Computed values

Task: estimate the AM05 result for Ru2Ni3CuAl6 (P4mm, No. 99).
Answer: density of states N(E) averaged over approximately EF ± 0.4 eV 0.431 states/eV per atom

Task: estimate the DFT-HSE06 result for phi-Mn3Al10.
Answer: density of states N(E) averaged over approximately EF ± 0.4 eV 0.335 states/eV per atom, electron spin polarization in an energy window around EF -20.80 % and maximum spin magnetic moment on a single atom 2.798 Bohr magnetons

Task: estimate the MACE-MPA-0 (machine-learned potential) result for SrCa2Ga2 (P4/mbm, No. 127) (remark: doubtful: it relaxed to a cell whose proportions differ from the given one's by over 8%).
Answer: Voigt–Reuss–Hill shear modulus 16.84 GPa, E_Hill 42.24 GPa, elastic stiffness c11 54.92 GPa, elastic stiffness c12 17.44 GPa, elastic stiffness c13 21.00 GPa and elastic stiffness c33 33.98 GPa

Q: What does r²SCAN+D4+SOC give for Au6Ag2Zn3 (C2/m, No. 12)?
A: The density of states N(E) averaged over approximately EF ± 0.4 eV is 0.250 states/eV per atom.

Task: estimate the DFT-HSE06 result for a (101)-oriented surface of Ta4GeSi (P4/mcc, No. 124) (3.9 Å film) (remark: doubtful: it includes the strain energy of another functional's geometry).
Answer: surface energy γ 2.4 J m-2

Q: What does DFT-PBEsol give for the (100) surface of Rh4Pt (I4/m) (9.0 Å film)?
A: The work function φ is 4.9 eV.

Q: What does BEEF-vdW give for a Ga_Si center (next to 3 Ni and 6 Ti) in TiNiSi (P-62m, No. 189) (1 in 9)?
A: The energy of substitution is 1.1 eV.

Q: What does PBEsol+DMFT give for Ge substituting for Fe in Co2FeSi (Fm-3m) (1 in 8)?
A: The largest long-lived d-shell local moment in the paramagnetic state is 2.472 Bohr magnetons and the largest instantaneous d-shell magnetic moment is 2.686 Bohr magnetons.

Task: estimate the DFT-r2SCAN result for TiV2 (Fd-3m).
Answer: a 7.093 Å

Q: What does DFT-PBEsol give for the (001) surface of WPt12 (Im-3) (3.7 Å film)?
A: The density of states N(E) averaged over approximately EF ± 0.2 eV is 1.692 states/eV per atom.

Task: estimate the SevenNet-0 (machine-learned potential) result for a Cl_O center (next to 3 Ge) in GeSiO4 (Pmmm, No. 47) (1 in 32).
Answer: energy of substitution 5.2 eV

Task: estimate the DFT-r2SCAN result for Zr2Ta2Rh (I4/mmm, No. 139).
Answer: a 3.333 Å, unit cell dimension c 16.83 Å, ρ_calc 11.50 g/cm^3, mean NN distance 2.838 Å and smallest interatomic separation 2.804 Å